Formula & Symmetry & Case & Functional & Result \\
\hline
Nb$_2$S & #129 & - & rev-vdW-DF2 & density 7.08 g cm⁻³; formation energy with respect to competing phases 35 meV per atom; total DOS at the Fermi energy 0.71 per eV per atom \\
SnSb$_2$Te & #160 & - & r²SCAN+rVV10 & formation energy per atom -0.12 eV per atom \\
PbV2O6 & C2/m & - & r²SCAN+U & modulus of elasticity in shear 21 GPa; Young's modulus of elasticity 51 GPa \\
Lu$_2$GeI$_2$ & #166 & temperature: 300 & Boltzmann equation in r²SCAN+D4 & isotropic average of the lattice thermal conductivity tensor at room temperature (Boltzmann transport, r2SCAN meta-GGA) 4.85 W/m·K; minimum principal component of κ$_{ph}$(300 K) from the BTE at the r²SCAN level 0.59 W/m·K; r2SCAN Boltzmann-transport lattice thermal conductivity anisotropy (highest/lowest direction) at room temperature 11.88; ⟨Γ/ω⟩ (phonon BTE, r2SCAN, 300 K) 0.77 %; off-diagonal share of the lattice thermal conductivity at room temperature from r2SCAN Boltzmann transport 0.84 % \\